Computed values

When antipolar orthorhombic (Pbca) Hf0.5Zr0.5O2 with Y on 12.5% of the cation sites, Ge on 6.25% of the cation sites and compensating vacancies on 3.12% of the O sites (stress-free, one quasi-random Hf13Zr13Y4Ge2O62 cell) is calculated with HSE06 on r²SCAN+rVV10 geometries (remark: not checked against measurements), the E_HOMO − E_HOMO(polar Pca2_1 phase), anion-aligned is -0.07 eV and the CBO with respect to the polar Pca21 phase, aligned at the anions is -0.15 eV.

When antipolar orthorhombic (Pbca) ZrO2 with La on 12.5% of the cation sites and compensating vacancies on 3.12% of the O sites, with the dopants filling adjacent cation planes in turn, normal to the polar phase's a axis (stress-free, Zr28La4O62 cell) is calculated with HSE06 on r²SCAN+rVV10 geometries (remark: not checked against measurements; a more distorted form of the stress-free polar phase is lower), the E_HOMO − E_HOMO(polar Pca2_1 phase), anion-aligned is -0.08 eV and the CBO with respect to the polar Pca21 phase, aligned at the anions is -0.10 eV.